Computed values

At the r²SCAN+rVV10//rev-vdW-DF2 level, NO on Ru(101̄1) (remark: the same calculation in rev-vdW-DF2 missed its lab check on binding energies) shows an adsorption Gibbs free energy ΔG_ads(T, p) at T = 200 °C and p = 10 Pa, harmonic approximation of -1.91 eV, an adsorption Gibbs free energy ΔG_ads(T, p) at T = 300 °C and p = 10 Pa, harmonic approximation of -1.65 eV and an adsorption Gibbs free energy ΔG_ads(T, p) at T = 400 °C and p = 10 Pa, harmonic approximation of -1.39 eV. According to RPBE//rev-vdW-DF2, SiH₂F₂ on Mo(110) (remark: the same calculation in rev-vdW-DF2 missed its lab check on binding energies; some starts fell apart, so it may be short-lived) has an adsorption Gibbs free energy ΔG_ads(T, p) at T = 200 °C and p = 10 Pa, harmonic approximation of -0.22 eV, an adsorption Gibbs free energy ΔG_ads(T, p) at T = 300 °C and p = 10 Pa, harmonic approximation of 0.03 eV and an adsorption Gibbs free energy ΔG_ads(T, p) at T = 400 °C and p = 10 Pa, harmonic approximation of 0.29 eV. At the r²SCAN+rVV10//rev-vdW-DF2 level, SiBr2 adsorbed on Si-terminated C49-TiSi2(021) (axes a < c < b) (remark: the same calculation in rev-vdW-DF2 missed its lab check on binding energies; some starts fell apart, so it may be short-lived) shows an adsorption Gibbs free energy ΔG_ads(T, p) at T = 200 °C and p = 10 Pa, harmonic approximation of -1.21 eV, an adsorption Gibbs free energy ΔG_ads(T, p) at T = 300 °C and p = 10 Pa, harmonic approximation of -0.95 eV and an adsorption Gibbs free energy ΔG_ads(T, p) at T = 400 °C and p = 10 Pa, harmonic approximation of -0.69 eV. According to optB88-vdW//rev-vdW-DF2, MoO₂Cl₂ adsorbed on the Si-terminated (101̄1) surface of hexagonal MoSi₂ (remark: the same calculation in rev-vdW-DF2 missed its lab check on binding energies) has an adsorption Gibbs free energy ΔG_ads(T, p) at T = 200 °C and p = 10 Pa, harmonic approximation of -1.88 eV, an adsorption Gibbs free energy ΔG_ads(T, p) at T = 300 °C and p = 10 Pa, harmonic approximation of -1.60 eV and an adsorption Gibbs free energy ΔG_ads(T, p) at T = 400 °C and p = 10 Pa, harmonic approximation of -1.31 eV. At the optB88-vdW//rev-vdW-DF2 level, Mo/N-terminated β-Mo₂N(001) with adsorbed Mo(PF₃)₆ (remark: the same calculation in rev-vdW-DF2 missed its lab check on binding energies) shows an adsorption Gibbs free energy ΔG_ads(T, p) at T = 200 °C and p = 10 Pa, harmonic approximation of 0.60 eV, an adsorption Gibbs free energy ΔG_ads(T, p) at T = 300 °C and p = 10 Pa, harmonic approximation of 0.89 eV and an adsorption Gibbs free energy ΔG_ads(T, p) at T = 400 °C and p = 10 Pa, harmonic approximation of 1.17 eV. According to RPBE//rev-vdW-DF2, IrCp(CO)2 adsorbed on Ir(111) (remark: the same calculation in rev-vdW-DF2 missed its lab check on binding energies) has an adsorption Gibbs free energy ΔG_ads(T, p) at T = 200 °C and p = 10 Pa, harmonic approximation of 0.11 eV, an adsorption Gibbs free energy ΔG_ads(T, p) at T = 300 °C and p = 10 Pa, harmonic approximation of 0.42 eV and an adsorption Gibbs free energy ΔG_ads(T, p) at T = 400 °C and p = 10 Pa, harmonic approximation of 0.73 eV. At the r²SCAN+rVV10//rev-vdW-DF2 level, CH2CHCHCH2 adsorbed on Rh(111) (remark: the same calculation in rev-vdW-DF2 missed its lab check on binding energies; the slab's lower magnetic state isn't used) shows an adsorption Gibbs free energy ΔG_ads(T, p) at T = 200 °C and p = 10 Pa, harmonic approximation of -1.36 eV, an adsorption Gibbs free energy ΔG_ads(T, p) at T = 300 °C and p = 10 Pa, harmonic approximation of -1.08 eV and an adsorption Gibbs free energy ΔG_ads(T, p) at T = 400 °C and p = 10 Pa, harmonic approximation of -0.81 eV. According to optB88-vdW//rev-vdW-DF2, HF* on Si-terminated NiSi₂(111) (remark: the same calculation in rev-vdW-DF2 missed its lab check on binding energies) has an adsorption Gibbs free energy ΔG_ads(T, p) at T = 200 °C and p = 10 Pa, harmonic approximation of 0.71 eV, an adsorption Gibbs free energy ΔG_ads(T, p) at T = 300 °C and p = 10 Pa, harmonic approximation of 0.89 eV and an adsorption Gibbs free energy ΔG_ads(T, p) at T = 400 °C and p = 10 Pa, harmonic approximation of 1.07 eV.